At the vdW-DF-cx level, the Rh_Te defect in TeO3 (R-3c, rhombohedral) (1 out of 8) shows a net μ_spin per cell of 2.999 Bohr magnetons and a maximum spin magnetic moment on a single atom of 1.119 Bohr magnetons.

According to r2SCAN+rVV10, the Mn_Zn defect in LiNbO3-type TiZnO3 (R3c, rhombohedral) (dopant: Mn, 25%) has a net μ_spin per cell of 5 Bohr magnetons and a maximum spin magnetic moment on a single atom of 4.431 Bohr magnetons.

According to r2SCAN, the V_Mg (q = 0) defect (site 2 of 2) in CdMg2TeO6 (R3, rhombohedral) (40 atoms per supercell) has a net μ_spin per cell of 2 Bohr magnetons and a maximum spin magnetic moment on a single atom of 0.177 Bohr magnetons.

At the r2SCAN level, the W_Cr defect (site 1 of 2) in Mn3Cr3O8 (C2/m, monoclinic) (1 out of 6) (remark: not the ground state; doubtful: the moment doesn't fit the electron count, so bands are partly filled on this k-mesh) shows a net μ_spin per cell of 40.88 Bohr magnetons and a maximum spin magnetic moment on a single atom of 4.139 Bohr magnetons.

At the r2SCAN+rVV10 level, the V_Na (q = 0) defect (site 1 of 2) in ZnNa2O2 (P21/c, monoclinic) (40 atoms per supercell) shows a net μ_spin per cell of 0.926 Bohr magnetons and a maximum spin magnetic moment on a single atom of 0.162 Bohr magnetons.

According to r2SCAN, the Ti_U defect in perovskite UKO3 (1 out of 7) has a net μ_spin per cell of 5 Bohr magnetons and a maximum spin magnetic moment on a single atom of 0.733 Bohr magnetons.

At the PBEsol level, the Ti_Zn defect in Ga2ZnO4 spinel (dopant: Ti, 25%) (remark: doubtful: the moment doesn't fit the electron count, so bands are partly filled on this k-mesh) shows a net μ_spin per cell of 1.22 Bohr magnetons and a maximum spin magnetic moment on a single atom of 0.885 Bohr magnetons.

According to HSE06, the Ga_Ni defect in NiPd3Co2 (Cm, monoclinic) (1 out of 6) (remark: doubtful: the cells may be in different spin or electronic states, so their differences needn't come from the stated change) has a net μ_spin per cell of 37.09 Bohr magnetons and a maximum spin magnetic moment on a single atom of 2.471 Bohr magnetons.

According to PBEsol, Bi substituting for Hg (next to 1 S and 3 Se) in Cd4Hg2S5Se (P3m1) (1 in 6) (remark: doubtful: the moment doesn't fit the electron count, so bands are partly filled on this k-mesh) has a net μ_spin per cell of 0.519 Bohr magnetons and a maximum spin magnetic moment on a single atom of 0.026 Bohr magnetons.

According to r2SCAN, the P_Se defect (6-fold site) in GaCsSe2 (C2, monoclinic) (1 out of 16) has a net μ_spin per cell of 1 Bohr magnetons and a maximum spin magnetic moment on a single atom of 0.455 Bohr magnetons.

At the r2SCAN level, the V_Si (q = 0) defect in C40 CrSi2 (P6222, hexagonal) (27 atoms per supercell) shows a net μ_spin per cell of 4.001 Bohr magnetons and a maximum spin magnetic moment on a single atom of 1.007 Bohr magnetons.

At the r2SCAN level, the Au_Si defect (site 1 of 3) in orthorhombic BaSi2 (1 out of 32) shows a net μ_spin per cell of 1 Bohr magnetons and a maximum spin magnetic moment on a single atom of 0.103 Bohr magnetons.

At the r2SCAN+D3(BJ)-ATM level, a neutral H vacancy in Cs2PdH2 (I4/mmm) (25-atom cell) shows a net μ_spin per cell of 1 Bohr magnetons and a maximum spin magnetic moment on a single atom of 0.049 Bohr magnetons.

At the M08-HX level, Te substituting for Cl (site 1 of 2) in FrAuCl3 (I4/mmm) (1 in 24) shows a net μ_spin per cell of 1 Bohr magnetons and a maximum spin magnetic moment on a single atom of 0.601 Bohr magnetons.

At the PBEsol+D3 level, Sb substituting for Mg in RbMgCl3 (Pm-3m) (1 in 7) shows a net μ_spin per cell of 1 Bohr magnetons and a maximum spin magnetic moment on a single atom of 0.574 Bohr magnetons.

At the PBEsol level, the Co_Cu defect (site 1 of 3) in Cu9HfMg2 (R-3m, rhombohedral) (1 out of 36) (remark: doubtful) shows a net μ_spin per cell of 0.242 Bohr magnetons and a maximum spin magnetic moment on a single atom of 0.321 Bohr magnetons.